Calculated properties

r2SCAN run on F at the Σ5 (210)[001] symmetric tilt grain boundary in fcc Cu, one solute atom per 0.86 nm² (remark: not checked against measurements) finished: segregation energy to the free surface, referenced to a substitutional solute in bulk Cu, most favourable site on either fracture surface (negative favours segregation) = -2.72 eV